Computed values

Compound & Theory & Remark & Result \\
\hline
amorphous Si46N28B15C11 (density 2.865 g/cm³) & r2SCAN+rVV10 & a learned potential made the glass; this method failed its lab check; its conductivities tend to be low & thermal conductivity at room temperature from Allen-Feldman theory 1.16 W m⁻¹ K⁻¹; thermal diffusivity at room temperature 0.548 mm²/s \\
amorphous (La2O3)0.397(Nb2O5)0.19(ZrO2)0.333(HfO2)0.079 & r2SCAN+rVV10 & a learned potential made the glass & site-averaged Hf Born charge 4.84 e; site-averaged La Born charge 4.29 e; site-averaged Nb Born charge 5.62 e; site-averaged O Born charge -2.55 e; site-averaged Zr Born charge 4.97 e \\